In2GaAl3Sb5As in Cm by GGA-PBEsol => enthalpy of mixing ΔH_mix from the Cm end members In2GaAl3Sb6 and In2GaAl3As6 6.445 meV/atom